Calculated properties

DFT-PBEsol run on WAu5 (P-62m), +2.4% biaxial strain in the (0001) plane (remark: doubtful: two programs disagree under PBEsol) finished: refractive index at 193 nm = 1.173